{"formula": "free-standing rutile (P42/mnm) TiO2(101) slab with 6 cation layers", "case": "without adsorbed species", "xc": "one-shot HSE06 on r2SCAN+rVV10 orbitals and geometries", "remark": "not checked against measurements; these methods wrongly put other TiO2 phases below rutile", "relative energy with respect to the bulk rutile phase (P42/mnm) [meV per cation]": 287.0}
{"formula": "bulk α-PbO2-type (Pbcn) SnO2", "xc": "r2SCAN on r2SCAN+rVV10 geometries", "remark": "not checked against measurements", "relative energy with respect to the bulk rutile phase (P42/mnm) [meV per cation]": 50.4}